According to ωB97M-V//r²SCAN+rVV10, C$_2$H$_6$/α-quartz SiO$_2$(0001) (bare, Si–O–Si-terminated) (associative (non-dissociative) adsorption at 0.70 nm⁻²) (remark: not checked against measurements) has an energy of adsorption, negative when adsorption is favorable of -0.21 eV.